Simulation summary

| Compound | Symmetry | Method | K0 [GPa] |
|---|---|---|---|
| Y2ThCo | Pnma | r2SCAN meta-GGA | 57 |
| ZnPd₂ | I4/mmm, No. 139 | r2SCAN meta-GGA | 167 |
| Y₂CSe | P6₃/mmc, No. 194 | r2SCAN+rVV10 | 106 |
| HfZr5C5 | C2/m | r2SCAN meta-GGA | 203 |
| CuGa11Se30 | P1 | r2SCAN+rVV10 | 20 |
| NiScGe | Pnma, No. 62 | r2SCAN meta-GGA | 133 |
| CrKO₂ | P6₃/mmc, No. 194 | r2SCAN+rVV10 | 133 |
| TaO | Pm3̄m, No. 221 | DFT (PBEsol) | 284 |
| WTa₆ | R3̄, No. 148 | DFT (PBEsol) | 221 |
| Tl₅Mg₇ | C2/m, No. 12 | r2SCAN+rVV10 | 41 |
| Sb₂AsTe₂ | C2/m, No. 12 | r2SCAN+D4 | 26 |
| ordered Hf₂In₂.₅Al₀.₅ | P4/m, No. 83 | r2SCAN+rVV10 | 106 |
| Sn₄LiSe₅ | I4/m, No. 87 | r2SCAN+rVV10 | 53 |
| Sc₃O₄Br | Pmmn, No. 59 | r2SCAN meta-GGA | 48 |
| GdNa₂KBr₆ | P2₁, No. 4 | r2SCAN meta-GGA | 17 |
| FeAsTe | P2₁/c, No. 14 | r2SCAN meta-GGA | 118 |